Simulation summary

DFT (PBEsol) predicts that Sr2SbH [P4/nmm] has a Debye characteristic temperature from elastic data of 272.8 K. DFT (PBEsol) predicts that ScZrNi2 [P4/mmm] has a Debye characteristic temperature from elastic data of 340.0 K. hybrid DFT (HSE06) predicts that V2In3 [C2/m] has a Debye characteristic temperature from elastic data of 287.7 K. SevenNet-0+D3(BJ) (machine-learned potential) gives CaMgIn$_{4}$O$_{8}$ [Pm] (remark: doubtful: it relaxed to a cell whose proportions differ from the given one's by over 8%) a Debye characteristic temperature from elastic data of 356.5 K. DFT (PBEsol) predicts that Au$_{2}$HgGeS$_{2}$Te$_{2}$ [C2] has a Debye characteristic temperature from elastic data of 100.6 K. PET-OMat-S (machine-learned potential) gives ZnHgSnGeP$_{4}$ [I$\bar{4}$] a Debye characteristic temperature from elastic data of 305.4 K. DFT (r2SCAN) gives CaLaZnTaO$_{6}$ [Cm] a Debye characteristic temperature from elastic data of 421.2 K. hybrid DFT (HSE06) predicts that Ba$_{2}$Pt$_{2}$RhAuB$_{4}$ [C222] has a Debye characteristic temperature from elastic data of 286.6 K.